Task: estimate the r2SCAN meta-GGA result for orthorhombic CdHg3ZnSe5 (space group Imm2).
Answer: lattice constant a 4.276 Å, lattice constant b 4.276 Å, lattice constant c 30.55 Å, density 6.984 g/cm³, mean distance to the nearest neighbour 2.609 Å and shortest distance between two atoms 2.492 Å

Q: What does DFT (PBEsol) give for rhombohedral Mn2Fe2Co (space group R-3m)?
A: The lattice constant a is 2.421 Å, the lattice constant c is 29.74 Å, the density is 9.254 g/cm³, the mean distance to the nearest neighbour is 2.390 Å and the shortest distance between two atoms is 2.383 Å.

Q: What does r2SCAN meta-GGA give for an arsenic substitutional on palladium (AsPd) in orthorhombic TaPd2 (space group Immm) (site fraction 1/18)?
A: The lattice constant a is 2.846 Å, the lattice constant b is 3.901 Å, the lattice constant c is 8.418 Å, the mean distance from the doped site to its 12 nearest neighbours is 2.828 Å and the change in volume per atom is 0.266 %.

Q: What does r2SCAN meta-GGA give for trigonal Ru11Rh3 (space group P3m1)?
A: The lattice constant a is 2.704 Å and the lattice constant c is 29.95 Å.

Task: estimate the r2SCAN meta-GGA result for a hydrogen substitutional on oxygen (HO) in cubic IrO2 (space group Pa-3) (x_H = 3.12%).
Answer: lattice constant a 4.875 Å, mean distance from the doped site to its 3 nearest neighbours 1.945 Å and change in volume per atom -0.366 %

Task: estimate the r2SCAN meta-GGA result for a germanium substitutional on carbon (GeC) in hexagonal Nb4AlSnC2 (space group P-6m2) (site fraction 1/8).
Answer: lattice constant a 3.233 Å, lattice constant c 13.90 Å, mean distance from the doped site to its 6 nearest neighbours 2.423 Å and change in volume per atom 3.405 %

Q: What does r2SCAN meta-GGA give for a nickel substitutional on titanium (NiTi) in orthorhombic LaTiO3 (site fraction 1/8)?
A: The lattice constant a is 5.595 Å, the lattice constant b is 7.892 Å, the lattice constant c is 5.589 Å, the mean distance from the doped site to its 6 nearest neighbours is 2.072 Å and the change in volume per atom is 0.465 %.

Task: estimate the r2SCAN meta-GGA result for an indium substitutional on silver (InAg) in tetragonal AgCu8 (space group I4/mmm) (site fraction 1/5).
Answer: lattice constant a 2.630 Å, lattice constant c 31.78 Å, mean distance from the doped site to its 12 nearest neighbours 2.736 Å and change in volume per atom 0.710 %

Task: estimate the DFT (PBEsol) result for tetragonal RhSn2 (space group I4/mcm).
Answer: lattice constant a 6.406 Å and lattice constant c 5.662 Å
In experiments on it, a = 6.411, c = 5.654 Å (CuAl2 type).

Task: estimate the DFT (PBEsol) result for Fe2Co2Pd (space group I4/mmm).
Answer: lattice constant a 2.783 Å, lattice constant c 15.13 Å, density 9.522 g/cm³, mean distance to the nearest neighbour 2.421 Å and shortest distance between two atoms 2.371 Å

Task: estimate the r2SCAN meta-GGA result for monoclinic In2Ga2P3As (space group Cm).
Answer: lattice constant a 15.07 Å, lattice constant b 4.042 Å, lattice constant c 6.998 Å and β of the conventional cell 117.7 °

Q: What does r2SCAN meta-GGA give for a molybdenum substitutional on zinc (MoZn) in chalcopyrite ZnSnAs2 (site fraction 1/8)?
A: The lattice constant a is 5.880 Å, the lattice constant c is 11.78 Å, the mean distance from the doped site to its 4 nearest neighbours is 2.427 Å and the change in volume per atom is 0.654 %.

Q: What does r2SCAN meta-GGA give for Bi substituting for Mg in Mg2Sc3MnS8 (space group R-3m) (1 in 4)?
A: The lattice constant a is 7.617 Å, the lattice constant c is 18.29 Å, the mean distance from the doped site to its 4 nearest neighbours is 2.626 Å and the change in volume per atom is 3.640 %.

Task: estimate the DFT (PBEsol) result for triclinic CaCuF5 (space group P-1) (remark: not the ground state).
Answer: lattice constant a 5.437 Å, lattice constant b 5.461 Å and lattice constant c 7.655 Å

Q: What does DFT (PBEsol) give for a (001) surface slab of LaAuIn (~12 Å thick, indexed on the ordered crystal's axes)?
A: The lattice constant a is 4.775 Å, the lattice constant b is 7.587 Å, the mean distance to the nearest neighbour is 2.898 Å and the height between the outermost atoms is 11.06 Å.

Q: What does r2SCAN meta-GGA give for tetragonal CoAuSn4 (space group P4/mmm)?
A: The lattice constant a is 4.479 Å, the lattice constant c is 6.623 Å, the density is 9.133 g/cm³, the mean distance to the nearest neighbour is 2.733 Å and the shortest distance between two atoms is 2.706 Å.

Q: What does r2SCAN meta-GGA give for a nickel substitutional on copper (NiCu) in rhombohedral Sc4Rh2AuCu (space group R-3m) (site fraction 1/4)?
A: The lattice constant a is 4.605 Å, the lattice constant c is 22.61 Å, the mean distance from the doped site to its 8 nearest neighbours is 2.767 Å and the change in volume per atom is -0.411 %.

Task: estimate the r2SCAN meta-GGA result for a lead substitutional on germanium (PbGe) in tetragonal CoAlGe (space group P4/nmm) (site fraction 1/8).
Answer: lattice constant a 3.967 Å, lattice constant c 5.535 Å, mean distance from the doped site to its 10 nearest neighbours 2.785 Å and change in volume per atom 3.196 %

Task: estimate the r2SCAN meta-GGA result for hexagonal ZrNi3Ge2 (space group P6_3/mmc).
Answer: lattice constant a 3.958 Å and lattice constant c 12.17 Å

Task: estimate the r2SCAN meta-GGA result for a niobium substitutional on titanium (NbTi) (12-fold site) in monoclinic Ti4Ga2AlGe5 (space group C2) (site fraction 1/16).
Answer: lattice constant a 5.232 Å, lattice constant b 5.232 Å, lattice constant c 14.22 Å, mean distance from the doped site to its 12 nearest neighbours 2.922 Å and change in volume per atom 0.142 %

Task: estimate the r2SCAN meta-GGA result for a tin substitutional on aluminum (SnAl) in hexagonal Ba3AlN3 (space group P6_3/m) (site fraction 1/6).
Answer: lattice constant a 8.164 Å, lattice constant c 5.660 Å, mean distance from the doped site to its 3 nearest neighbours 2.070 Å and change in volume per atom 0.722 %

Task: estimate the r2SCAN meta-GGA result for Zn substituting for In (next to 3 As and 1 P) in In2Ga3P2As3 (space group Cm) (1 in 6).
Answer: lattice constant a 6.989 Å, lattice constant b 4.039 Å, lattice constant c 16.79 Å, mean distance from the doped site to its 4 nearest neighbours 2.399 Å and change in volume per atom -1.970 %

Task: estimate the r2SCAN meta-GGA result for a lithium substitutional on gold (LiAu) in tetragonal Sc4AuGa3 (space group P4/mmm) (site fraction 1/4).
Answer: lattice constant a 3.365 Å, lattice constant c 13.32 Å, mean distance from the doped site to its 8 nearest neighbours 2.937 Å and change in volume per atom -0.224 %

Q: What does r2SCAN meta-GGA give for monoclinic Hf5ZrN4O6 (space group Cm)?
A: The lattice constant a is 10.54 Å, the lattice constant b is 4.032 Å, the lattice constant c is 10.55 Å and the β of the conventional cell is 90.15 °.